BaAg4As2 (P42/mnm) was studied in HISS, where its calculated band gap equals 0.00 eV.
The (11-20) surface of KCuTe (P-6m2, hexagonal) (11.0 Å thick layer) was studied in HSE06, where its calculated band gap equals 2.11 eV.
Within HSE06, the (110) surface of TiIr<sub>4</sub>Al<sub>5</sub> (P4/mmm, tetragonal) (6.2 Å thick layer) is found to have a calculated band gap of 0.00 eV.
Within PBEsol+DMFT, the (10-10) surface of Sr<sub>6</sub>RhSb<sub>2</sub> (P-62m, hexagonal) (7.5 Å thick layer) is found to have a calculated band gap of 0.00 eV.
The (100) surface of AgSn<sub>5</sub> (Cmmm, orthorhombic) (10.0 Å thick layer) was studied in r²SCAN, where its calculated band gap equals 0.00 eV.
Tl<sub>3</sub>WO<sub>3</sub>F<sub>3</sub> (R3, rhombohedral) was studied in LDA, where its calculated band gap equals 2.81 eV.
Within HISS, the (001) surface of Ag<sub>2</sub>Zn<sub>8</sub>Ga (C2/m, monoclinic) (6.3 Å thick layer) is found to have a calculated band gap of 0.00 eV.
Within HSE06, the (11-20) surface of CsYbS<sub>2</sub> (R-3m, rhombohedral) (5.9 Å thick layer) (remark: 4f levels left out) is found to have a calculated band gap of 2.71 eV.
The (100) surface of Ag<sub>7</sub>In<sub>3</sub> (C2/m, monoclinic) (14.6 Å thick layer) was studied in r2SCAN+D3(BJ)-ATM, where its calculated band gap equals 0.00 eV.
Pt<sub>2</sub>Ag (P-3m1, trigonal) was studied in HSE06, where its calculated band gap equals 0.00 eV.
Within HSE06, the (001) surface of WMo<sub>2</sub>Si<sub>6</sub> (Fmmm, orthorhombic) (20.3 Å thick layer) is found to have a calculated band gap of 0.00 eV.
Within HSE06, the (001) surface of SiSn (Fmmm, orthorhombic) (16.4 Å thick hydrogen-passivated film) is found to have a calculated band gap of 0.31 eV.
Within WC, Cu<sub>4</sub>ZnCdSn<sub>2</sub>S<sub>8</sub> (C2, monoclinic) (remark: doubtful: the gap is so narrow that the bands may be crossed or inverted) is found to have a calculated band gap of 0.09 eV.
CaYAgAl (F-43m, cubic) was studied in HSE06, where its calculated band gap equals 0.00 eV.
Ni3Ag3Al2 (Pmm2) was studied in r2SCAN+rVV10, where its calculated band gap equals 0.00 eV.
The (010) surface of Al<sub>2</sub>B<sub>3</sub>As<sub>3</sub>Sb<sub>2</sub> (Imm2, orthorhombic) (5.6 Å thick layer) was studied in HSE06, where its calculated band gap equals 0.00 eV.
Within HSE06, AgAu<sub>7</sub>CuSn<sub>2</sub> (Cm, monoclinic) is found to have a calculated band gap of 0.00 eV.
The (100) surface of Ta<sub>3</sub>Mo<sub>5</sub> (I4/mmm, tetragonal) (6.7 Å thick layer) was studied in PBEsol, where its calculated band gap equals 0.00 eV.
The (10-10) surface of Sc<sub>3</sub>PtGa<sub>2</sub>Al<sub>3</sub> (P-62m, hexagonal) (17.3 Å thick layer) was studied in HSE12, where its calculated band gap equals 0.00 eV.
Within r²SCAN, MgRuO<sub>4</sub> (I4<sub>1</sub>/a, tetragonal) is found to have a calculated band gap of 0.00 eV.
The (001) surface of BiF<sub>2</sub>Cl (Cmcm, orthorhombic) (3.6 Å thick layer) was studied in HSEsol, where its calculated band gap equals 4.33 eV.
Within vdW-DF-C09, the (001) surface of Ti<sub>4</sub>VN<sub>4</sub> (I4/m, tetragonal) (6.3 Å thick layer) is found to have a calculated band gap of 0.00 eV.
When bulk VB (Cmcm) is measured, the band gap is 0 eV (metallic, no gap). The (100) surface of CrB-type VB (Cmcm) (6.0 Å film) was studied in HSE06, where its calculated band gap equals 0.00 eV.
Within LDA, the (100) surface of Sr<sub>2</sub>Pd<sub>4</sub>As<sub>3</sub> (I-4m2, tetragonal) (8.5 Å thick layer) is found to have a calculated band gap of 0.00 eV.